| Compound | System | Functional | Remark | Maximum of the proposed path's energy profile (separately adsorbed products set to zero) [eV] |
|---|---|---|---|---|
| the reaction Si2H6* → SiH3SiH2* + H* on Si-terminated CoSi2(111) precovered with 1.8 PF3 per nm² | 1.12 nm² cell | RPBE//rev-vdW-DF2 | an adsorbed state may be short-lived; the barrier may be far too high, as the top wasn't joined to the reactant; no saddle, as the path falls straight to the products | 1.17 |